First-principles data

Formula; System; Theory; Remark; Mean H–Pd pair ICOHP at the fcc adsorption site (added H coordinated by 3 Pd) [eV]; Mean hydrogen–palladium bond order from ICOBI for added hydrogen bound to 3 palladium atoms in a face-centered cubic hollow site
clean Pd(111) surface after uptake of 1.3 H atoms/nm²; in-plane supercell area: 0.79 nm2; r²SCAN+rVV10; "from a provisional projection; its electronic state is in doubt; r2SCAN+rVV10's magnetism here may be an artefact"; -1.70; 0.25